Simulation summary

We ran r2SCAN+rVV10 on C14H9BrN2 [P21] and found that its B/G ratio is 2.23, its longitudinal sound velocity is 3.44 km s⁻¹, its shear-wave speed cs is 1.82 km s⁻¹, its mean acoustic wave velocity is 2.04 km s⁻¹, its Debye temperature TD is 278 K and its minimum phonon thermal conductivity is 0.83 W/m-K.

We ran r²SCAN on Ag1 Al2 Au2 Sr1 [P-3m1] and found that its resistivity–mean free path product along the worst axis is 132 ×10⁻¹⁶ Ω m².

We ran r²SCAN on Pt2 Sn3 Sr3 [Cmcm] and found that its E_f is -0.87 eV/atom.

We ran r²SCAN on Mo1 Nb9 [P21/m] and found that its mean atomic volume is 17.7 Å3/atom.

When Cu1 Sn2 Ti8 [C2/m] is calculated with r²SCAN, the E_f is -0.23 eV/atom.

We ran r²SCAN on Mg1 Mn1 O2 [R-3m] and found that its mean Mn spin magnetic moment including the spin polarization it induces is 4.95 Bohr magnetons.

When Ba1 Ca1 K2 Sb2 [Pmc21] is calculated with r2SCAN+rVV10, the Ca quadrupolar coupling constant CQ (absolute value) is 1.24 MHz and the highest nuclear quadrupole resonance frequency of calcium is 0.243 MHz.

When Ga2 N1 Ta3 [P4132] is calculated with r²SCAN, the imaginary part of the dielectric constant due to interband transitions at 0.5 eV is 102, the imaginary part of the dielectric constant due to interband transitions at 0.75 eV is 64, the imaginary part of the dielectric constant due to interband transitions at 1 eV is 51, the imaginary part of the dielectric constant due to interband transitions at 1.25 eV is 28, the imaginary part of the dielectric constant due to interband transitions at 1.5 eV is 24 and the imaginary part of the dielectric constant due to interband transitions at 2 eV is 23.

When Ag2 Al1 Mg4 [R-3m] is calculated with r²SCAN, the imaginary part of the dielectric constant due to interband transitions at 3 eV is 7.6 and the imaginary part of the dielectric constant due to interband transitions at 5 eV is 1.5.

When Al1 Ce1 Rb1 S4 [P21/m] is calculated with r2SCAN+rVV10, the calculated band-gap energy is 0.58 eV.

When Co1 F6 Li1 Ni1 [P42nm] is calculated with r2SCAN+U shifted to the HSE06 gap, the threshold energy for direct absorption of 1 per micrometer is 3.08 eV, the calculated onset energy in excess of the band gap Eg is 0.04 eV, the threshold energy for direct absorption of 10 per micrometer is 3.55 eV, the α_dir(589 nm) is 0.00 per μm and the theoretical maximum power conversion efficiency of a 0.5 μm thick solar cell from direct absorption is 3.6 %.

When Co3 Ir3 Mo2 [P-6m2] is calculated with r²SCAN, the imaginary part of the dielectric constant due to interband transitions at 0.5 eV is 66, the imaginary part of the dielectric constant due to interband transitions at 0.75 eV is 58, the imaginary part of the dielectric constant due to interband transitions at 1 eV is 49, the imaginary part of the dielectric constant due to interband transitions at 1.25 eV is 50, the imaginary part of the dielectric constant due to interband transitions at 1.5 eV is 48 and the imaginary part of the dielectric constant due to interband transitions at 2 eV is 51.

When Sn-119 Mossbauer data on Ca2 Ge1 N4 Sn1 [Pmn21] is calculated with r²SCAN, the Sn Mössbauer isomer shift with respect to CaSnO3 or SnO2 is 0.95 mm/s, the tin quadrupole splitting Δ is 0.56 mm/s, the Sn-site Vzz is -6.61 ×10²¹ V/m² and the ηQ(Sn) is 0.41.

When Mn1 O6 Sn1 Y2 [R3] is calculated with r2SCAN+U, the Mn-site Vzz is 2.37 ×10²¹ V/m², the ηQ(Mn) is 0.01, the Mn quadrupolar coupling constant CQ (absolute value) is 18.9 MHz, the highest nuclear quadrupole resonance frequency of manganese is 5.68 MHz, the Sn-site Vzz is 2.00 ×10²¹ V/m² and the ηQ(Sn) is 0.01.

When Al4 La1 Pd1 [Cmcm] is calculated with r²SCAN, the imaginary part of the dielectric constant due to interband transitions at 0.5 eV is 79, the imaginary part of the dielectric constant due to interband transitions at 0.75 eV is 44, the imaginary part of the dielectric constant due to interband transitions at 1 eV is 34, the imaginary part of the dielectric constant due to interband transitions at 1.25 eV is 34, the imaginary part of the dielectric constant due to interband transitions at 1.5 eV is 28 and the imaginary part of the dielectric constant due to interband transitions at 2 eV is 23.

We ran r²SCAN on Nb2 Ta1 Tc3 [P4/mmm] and found that its avg. Bader charge (Ta) is 1.04 e, its avg. Bader charge (Nb) is 1.02 e and its avg. Bader charge (Tc) is -1.03 e.